Calculated properties

Cs$_2$S$_2$ (space group No. 71)
functional: r2SCAN+rVV10
quadrupole coupling size (S): 46.1 MHz
highest NQR line (S): 23.0 MHz

CaRh$_6$Sb$_3$As (space group No. 187)
functional: DFT (r2SCAN)
quadrupole coupling size (Sb): 150 MHz
highest NQR line (Sb): 39.8 MHz
field gradient Vzz (As): -2.17 ×10²¹ V/m²
field gradient's asymmetry (As): 0.00
quadrupole coupling size (As): 16.3 MHz
highest NQR line (As): 8.17 MHz

LaPdAg$_2$In$_4$ (space group No. 166)
functional: DFT (r2SCAN)
quadrupole coupling size (Pd): 32.8 MHz
highest NQR line (Pd): 9.83 MHz
field gradient Vzz (Ag): 1.26 ×10²¹ V/m²
field gradient's asymmetry (Ag): 0.00

CaLa$_{14}$Sc (space group No. 123)
functional: DFT (r2SCAN)
quadrupole coupling size (Sc): 3.62 MHz
highest NQR line (Sc): 0.776 MHz

Y$_8$CoCu$_2$ (space group No. 12)
functional: DFT (r2SCAN)
quadrupole coupling size (Cu): 21.8 MHz
highest NQR line (Cu): 11.4 MHz

Na3Mg2SbSe6 (space group C2/m)
functional: DFT (r2SCAN)
quadrupole coupling size (Sb): 10.1 MHz
highest NQR line (Sb): 2.94 MHz

InVTe$_2$O$_8$ (space group No. 14)
functional: r2SCAN+rVV10
quadrupole coupling size (V): 3.37 MHz
highest NQR line (V): 0.647 MHz

La2MgNi4Sb3 (space group P-4m2)
functional: DFT (r2SCAN)
quadrupole coupling size (Mg): 1.20 MHz
highest NQR line (Mg): 0.359 MHz

NaAlOS (space group No. 26)
functional: DFT (r2SCAN)
quadrupole coupling size (Al): 10.0 MHz
highest NQR line (Al): 2.94 MHz
field gradient Vzz (O): 3.77 ×10²¹ V/m²
field gradient's asymmetry (O): 0.65
quadrupole coupling size (O): 2.33 MHz
highest NQR line (O): 0.654 MHz

NaHCl2 (space group R-3m)
functional: DFT (r2SCAN)
quadrupole coupling size (H): 0.041 MHz
highest NQR line (H): 0.030 MHz
field gradient Vzz (Cl): 13.1 ×10²¹ V/m²
field gradient's asymmetry (Cl): 0.00
quadrupole coupling size (Cl): 25.9 MHz
highest NQR line (Cl): 13.0 MHz

MoPt$_2$Cu (space group No. 123)
functional: DFT (r2SCAN)
quadrupole coupling size (Cu): 9.10 MHz
highest NQR line (Cu): 4.55 MHz

SrCuZn$_2$F$_8$ (space group No. 65)
functional: r2SCAN+U
quadrupole coupling size (Cu): 147 MHz
highest NQR line (Cu): 73.7 MHz
field gradient Vzz (Zn): 2.46 ×10²¹ V/m²
field gradient's asymmetry (Zn): 0.39
quadrupole coupling size (Zn): 7.26 MHz
highest NQR line (Zn): 2.12 MHz